Calculated properties

[r2SCAN] tetragonal Ga₄Au₅Co₃ in #123: incompressibility = 161 GPa
[r2SCAN+rVV10] orthorhombic Ir₃GaSe₅ in #31: incompressibility = 145 GPa
[r2SCAN+rVV10] orthorhombic CaNaAs in #62: incompressibility = 30 GPa
[r2SCAN] hexagonal InNiLa in #189: incompressibility = 77 GPa
[r2SCAN] CaThN2 in I41/amd: incompressibility = 131 GPa
[r2SCAN] tetragonal VNbN in #129, non-spin-polarized: incompressibility = 278 GPa
[r2SCAN+rVV10] Rb3Mg2HgBi3 in Cmme: incompressibility = 22 GPa
[r2SCAN] monoclinic AlYB₂O₆ in #15: incompressibility = 225 GPa